Simulation summary

Formula; Space group; Method; Modulus of elasticity in shear [GPa]; Young modulus [GPa]
SnSi₉; P2/c; DFT (r2SCAN); 62; 150
Tl2HfO3; P21; r²SCAN+rVV10; 12; 32
Ni₂Pt; C2/c; DFT (r2SCAN); 84; 225
BaGd₂NiO₅; Immm; DFT (r2SCAN); 70; 180
VSeS; Imma; DFT (r2SCAN); 26; 68
Ag₂MnTeO₆; P3̄1c; r²SCAN+U+rVV10; 20; 57
Mo₂CoAl₃; P6₃/mmc; DFT (r2SCAN); 130; 318
CsRbGdLuO₄; Pmma; r²SCAN+rVV10; 49; 124
CsSi₃P₃; C2/m; r²SCAN+rVV10; 28; 69
Sr4Mg2Sb2S3; P-3m1; r²SCAN+rVV10; 32; 78
SnTa₂TeO₁₀; P1; DFT (r2SCAN); 82; 204
LaMn₂AuTe₂O₁₂; P1̄; r²SCAN+U; 49; 129